DFT results

r2SCAN predicts that CdGa4Se7 in C2/c has a heat of formation of -0.6 eV/atom.
mBJ predicts that BiLaMg₂O₆ in R3, #146 (remark: doubtful) has a hole effective mass mh* harmonically averaged over directions of 3.006 m0.